Computed values

With PBEsol, we obtain for La on Ti's site in a stack of amorphous HfO2 between TiN(001) electrodes (0.7 angstrom from the electrode's outer atomic plane at interface no. 1, bonding partners 5 N and 1 O, 8.6×10¹³ per square centimetre) (remark: one site in one model; not checked against measurements) an energy of formation with respect to double hexagonal close-packed lanthanum and hexagonal close-packed titanium, with the Fermi level set by the electrode of 1.63 eV.